Calculated properties

## reaction Ir(MeCp)(chd)* + H* → Ir(chd)* + MeCpH* on Ir(100), MeCpH: 1-methylcyclopentadiene, chd: 1,3-cyclohexadiene
rev-vdW-DF2 results
remark: the saddle is only one stage's, and another may be higher; the barrier may be far too high, as the path may not begin at the reactant's lowest pose; DFT didn't follow the whole path
dTS(Ir-C), breaking bond: 2.42 Å
C-H bond length in the transition state (forming bond): 1.10 Å
ν_imag of the transition state (magnitude, slab frozen): 88 cm⁻¹
Bader charge on the adsorbate in the transition state (net): 0.17 e
E_ZPE(TS) − E_ZPE(IS): 0.12 eV